Within r2SCAN, Tl2Sc5N4 (space group P-3m1) is found to have a weighted surface energy γ̄ (Wulff shape) of 0.81 J m⁻², a Wulff area fraction of the main facet family of 53 %, a flatness of the Wulff construction of 1.98, a Wulff shape elongation of 1, an equilibrium crystal shape (ECS) sphericity Ψ of 0.79 and a 5 nm particle formation energy of -1.489 eV per atom.
Within r2SCAN+U+rVV10, tetragonal TiSrO3 (space group I4/mcm) is found to have a weighted surface energy γ̄ (Wulff shape) of 1.48 J m⁻², a Wulff area fraction of the main facet family of 24 %, a flatness of the Wulff construction of 1, a Wulff shape elongation of 1.07, an equilibrium crystal shape (ECS) sphericity Ψ of 0.97 and a 5 nm particle formation energy of -3.349 eV per atom.
Within r2SCAN, Nb2InCS2 (space group R-3m) is found to have a weighted surface energy γ̄ (Wulff shape) of 0.53 J m⁻², a Wulff area fraction of the main facet family of 49 %, a flatness of the Wulff construction of 2.55, a Wulff shape elongation of 1, an equilibrium crystal shape (ECS) sphericity Ψ of 0.77 and a 5 nm particle formation energy of -0.817 eV per atom.
Within r2SCAN+rVV10, FeSe2 (space group P21/c) is found to have a weighted surface energy γ̄ (Wulff shape) of 1.24 J m⁻², a Wulff area fraction of the main facet family of 21 %, a flatness of the Wulff construction of 1.09, a Wulff shape elongation of 1.03 and a 5 nm particle formation energy of -0.153 eV per atom.
Within r2SCAN, CsOs2As2 (space group I4/mmm) (face: (0 0 1)) is found to have a weighted surface energy γ̄ (Wulff shape) of 0.61 J m⁻², a Wulff area fraction of the main facet family of 54 %, a flatness of the Wulff construction of 2.79, a Wulff shape elongation of 1, an equilibrium crystal shape (ECS) sphericity Ψ of 0.78 and a 5 nm particle formation energy of -0.067 eV per atom.
KYGeS3 (space group Pnma) was studied in r2SCAN+rVV10, where its weighted surface energy γ̄ (Wulff shape) equals 0.41 J m⁻², its Wulff area fraction of the main facet family equals 37 %, its flatness of the Wulff construction equals 1.38, its Wulff shape elongation equals 1.29, its equilibrium crystal shape (ECS) sphericity Ψ equals 0.87 and its 5 nm particle formation energy equals -1.446 eV per atom.
Within r2SCAN+rVV10, Cs2MgH4 (space group I4/mmm) is found to have a weighted surface energy γ̄ (Wulff shape) of 0.27 J m⁻², a Wulff area fraction of the main facet family of 51 %, a flatness of the Wulff construction of 2.06, a Wulff shape elongation of 1, an equilibrium crystal shape (ECS) sphericity Ψ of 0.82 and a 5 nm particle formation energy of -0.316 eV per atom.
Ti2FeCsO6 (space group Immm) was studied in r2SCAN+U, where its weighted surface energy γ̄ (Wulff shape) equals 0.55 J m⁻², its Wulff area fraction of the main facet family equals 43 %, its flatness of the Wulff construction equals 2.08, its Wulff shape elongation equals 1.39, its equilibrium crystal shape (ECS) sphericity Ψ equals 0.80 and its 5 nm particle formation energy equals -2.657 eV per atom.
Within r2SCAN, RuIr2 (space group P63/mmc) is found to have a weighted surface energy γ̄ (Wulff shape) of 2.69 J m⁻², a Wulff area fraction of the main facet family of 45 %, a flatness of the Wulff construction of 1.21, a Wulff shape elongation of 1, an equilibrium crystal shape (ECS) sphericity Ψ of 0.93 and a 5 nm particle formation energy of 0.298 eV per atom.
Within r2SCAN+rVV10, Sn5In2Ru8Ta3BaCs (space group Pmm2) is found to have a weighted surface energy γ̄ (Wulff shape) of 0.44 J m⁻², a Wulff area fraction of the main facet family of 77 %, a flatness of the Wulff construction of 6.83, a Wulff shape elongation of 1.01, an equilibrium crystal shape (ECS) sphericity Ψ of 0.52 and a 5 nm particle formation energy of -0.194 eV per atom.
Within r2SCAN+U, Sn2TiO4 (space group P42/mbc) is found to have a weighted surface energy γ̄ (Wulff shape) of 0.37 J m⁻², a Wulff area fraction of the main facet family of 47 %, a flatness of the Wulff construction of 1, a Wulff shape elongation of 2.84, an equilibrium crystal shape (ECS) sphericity Ψ of 0.82 and a 5 nm particle formation energy of -2.184 eV per atom.
Li3Sc5Co4 (space group P4/mmm) was studied in r2SCAN, where its weighted surface energy γ̄ (Wulff shape) equals 0.84 J m⁻², its Wulff area fraction of the main facet family equals 59 %, its flatness of the Wulff construction equals 2.99, its Wulff shape elongation equals 1, its equilibrium crystal shape (ECS) sphericity Ψ equals 0.75 and its 5 nm particle formation energy equals -0.045 eV per atom.
GeTe2 (space group P42/nmc) was studied in r2SCAN+D4, where its weighted surface energy γ̄ (Wulff shape) equals 0.21 J m⁻², its Wulff area fraction of the main facet family equals 30 % and its Wulff shape elongation equals 1.
WNa2O4 (space group P-1) was studied in r2SCAN, where its weighted surface energy γ̄ (Wulff shape) equals 0.33 J m⁻², its Wulff area fraction of the main facet family equals 34 %, its flatness of the Wulff construction equals 1.39, its Wulff shape elongation equals 1.04, its equilibrium crystal shape (ECS) sphericity Ψ equals 0.88 and its 5 nm particle formation energy equals -2.264 eV per atom.
BiCs3S4 (space group Pnma) was studied in r2SCAN+rVV10 (remark: with most of the surface rearranged), where its weighted surface energy γ̄ (Wulff shape) equals 0.25 J m⁻², its Wulff area fraction of the main facet family equals 21 %, its flatness of the Wulff construction equals 1.08, its Wulff shape elongation equals 1.1, its equilibrium crystal shape (ECS) sphericity Ψ equals 0.95 and its 5 nm particle formation energy equals -0.908 eV per atom.
Within r2SCAN, Ta2W9Sn (space group I4/mmm) is found to have a weighted surface energy γ̄ (Wulff shape) of 1.69 J m⁻², a Wulff area fraction of the main facet family of 63 %, a flatness of the Wulff construction of 3.36, a Wulff shape elongation of 1, an equilibrium crystal shape (ECS) sphericity Ψ of 0.71 and a 5 nm particle formation energy of 0.279 eV per atom.